According to r2SCAN+rVV10, GaCuSi₂As₄ (#121) has a ρ_calc of 4.87 g/cm^3, a ΔE vs. competing phases of 17 meV atom⁻¹ and a cohesion energy of 3.80 eV/atom.
According to LDA, SrPb₂PF₁₁ (#1) has a ρ_calc of 5.89 g/cm^3.
According to r2SCAN, Co₂BaSe₂ (#139) has a ρ_calc of 6.66 g/cm^3 and a cohesion energy of 4.11 eV/atom.
According to r2SCAN+U, FeCsF₅ (#71) has a ρ_calc of 4.03 g/cm^3 and a ΔE vs. competing phases of 2 meV atom⁻¹.
At the r2SCAN level, CoBa₂SbO₆ (#139) shows a ρ_calc of 6.84 g/cm^3 and a cohesion energy of 5.04 eV/atom.
According to r2SCAN, IrV₂N (#187) has a ρ_calc of 11.37 g/cm^3, a ΔE vs. competing phases of 141 meV atom⁻¹, a cohesion energy of 6.15 eV/atom and an electronic density of states at the Fermi level N(E_F) of 0.67 per eV per atom.
At the r2SCAN level, Ta₂PbO₆ (#35) shows a ρ_calc of 8.81 g/cm^3, a ΔE vs. competing phases of 46 meV atom⁻¹ and a cohesion energy of 6.70 eV/atom.
At the r2SCAN level, L12 Ir₃Zr shows a ρ_calc of 17.92 g/cm^3, a ΔE vs. competing phases of -129 meV atom⁻¹, a cohesion energy of 7.57 eV/atom and an electronic density of states at the Fermi level N(E_F) of 0.63 per eV per atom.
At the PBE level, Dy2InGe2 (P4/mbm) shows a ρ_calc of 8.45 g/cm^3, a ΔE vs. competing phases of 8 meV atom⁻¹ and an electronic density of states at the Fermi level N(E_F) of 0.47 per eV per atom.
According to PBE, La₂CN₃Cl (#65) has a ρ_calc of 4.72 g/cm^3, a ΔE vs. competing phases of -87 meV atom⁻¹ and a cohesion energy of 6.17 eV/atom.
According to r2SCAN, VCrO₃ (#161) has a ρ_calc of 5.12 g/cm^3, a ΔE vs. competing phases of 10 meV atom⁻¹ and an electronic density of states at the Fermi level N(E_F) of 0.03 per eV per atom.
At the r2SCAN+U level, WAgF₈ (#11) shows a ρ_calc of 4.95 g/cm^3 and a ΔE vs. competing phases of 62 meV atom⁻¹.
At the r2SCAN level, MnVAs (#129) shows a ρ_calc of 6.71 g/cm^3, a ΔE vs. competing phases of -27 meV atom⁻¹, a cohesion energy of 4.09 eV/atom and an electronic density of states at the Fermi level N(E_F) of 0.40 per eV per atom.
According to r2SCAN+rVV10, Zn₂SrSb₂ (#164) has a ρ_calc of 5.73 g/cm^3, a ΔE vs. competing phases of -34 meV atom⁻¹, a cohesion energy of 2.77 eV/atom and an electronic density of states at the Fermi level N(E_F) of 0.01 per eV per atom.
At the r2SCAN level, GaY₃Ge (#62) shows a ρ_calc of 5.09 g/cm^3, a ΔE vs. competing phases of 120 meV atom⁻¹, a cohesion energy of 4.51 eV/atom and an electronic density of states at the Fermi level N(E_F) of 0.55 per eV per atom.
According to r2SCAN+rVV10, PbIBr (#62) has a ρ_calc of 6.81 g/cm^3, a ΔE vs. competing phases of -2 meV atom⁻¹ and a cohesion energy of 2.91 eV/atom.
According to PBE, Zn₂IrSc (#225) has a ρ_calc of 9.92 g/cm^3, a cohesion energy of 3.89 eV/atom and an electronic density of states at the Fermi level N(E_F) of 0.65 per eV per atom.
According to r2SCAN, Lu2TeO6 (P212121) has a ρ_calc of 8.38 g/cm^3, a ΔE vs. competing phases of -83 meV atom⁻¹ and a cohesion energy of 5.86 eV/atom.
According to PBE, Pt₃Ba₂O₄Cl₂ (#139) has a ρ_calc of 6.71 g/cm^3, a ΔE vs. competing phases of 349 meV atom⁻¹, a cohesion energy of 4.41 eV/atom and an electronic density of states at the Fermi level N(E_F) of 0.52 per eV per atom.
At the r2SCAN+U level, Mo₄HgNa₁₁F₂₂ (#2) shows a ρ_calc of 3.82 g/cm^3.
At the r2SCAN level, K3ReO5 (R-3) shows a ρ_calc of 3.21 g/cm^3 and a cohesion energy of 4.45 eV/atom.
At the r2SCAN level, ReLi₅O₆ (#12) shows a ρ_calc of 5.14 g/cm^3, a ΔE vs. competing phases of -115 meV atom⁻¹ and a cohesion energy of 4.85 eV/atom.
At the r2SCAN+rVV10 level, CrSrSb (#129) shows a ρ_calc of 5.32 g/cm^3, a ΔE vs. competing phases of 79 meV atom⁻¹ and a cohesion energy of 3.52 eV/atom.
According to r2SCAN, Ni₆WV (#123) has a ρ_calc of 10.84 g/cm^3, a cohesion energy of 5.20 eV/atom and an electronic density of states at the Fermi level N(E_F) of 0.539 per eV per atom.